Calculated properties

## CH5N5O in Fdd2
r2SCAN+rVV10 results
hole effective mass along the c axis: 3.7 m_e
effective hole mass parallel to a: 4.5 m_e

## CrRb2S4Zn in Fddd, No. 70
r2SCAN+rVV10 results
hole effective mass along the b axis: 4.8 m_e
effective hole mass parallel to a: 16 m_e
hole effective mass along the c axis: 30 m_e

## NaPmCr2O8 in I-4m2
r²SCAN results
hole effective mass m_h* in the (001) plane: 4.2 m_e
hole effective mass along the c axis: 10 m_e

## BiF2O4Rb5 in Amm2, No. 38
r2SCAN+rVV10 results
effective hole mass parallel to a: 2.5 m_e

## Ra2Ag5CmS6 in C2/m
r²SCAN results
hole effective mass along the b axis: 0.51 m_e
hole effective mass at 20° from the c axis: 1.7 m_e
hole effective mass at 15° from [101]: 2.4 m_e

## BrF6LiRb2 in Pmmn, No. 59
r²SCAN results
hole effective mass along the b axis: 9.6 m_e
effective hole mass parallel to a: 11 m_e

## KNaSe5 in Cm
r2SCAN+rVV10 results
hole effective mass along the b axis: 0.24 m_e
hole effective mass at 11° from the normal to the ab plane: 0.47 m_e
hole mass 11° off the a-axis: 1.3 m_e

## Cs4Cu3F10 in C2, No. 5
r²SCAN results
hole effective mass along the b axis: 1.8 m_e